- non-crystalline InGaZnO₄ formed by cooling at 270 kelvin per picosecond, In atom (neighbours O at 2.06, 2.12, 2.15, 2.29, 2.31 and 2.45 Å; nearest metal Zn at 2.93 Å; 3.43 Å from the defect) at interstitial H (charge +1; as a hydroxyl; nearest metals Zn at 2.5 Å, Ga at 2.6 Å, In at 2.6 Å, Zn at 2.9 Å and In at 3.1 Å): r2SCAN ΔSCF (remark: not checked against measurements; a learned potential made the glass; without the cell's charged background, about 0.2 eV higher per unit of positive charge) In 3d binding energy relative to the average for indium in the defect-free film -0.03 eV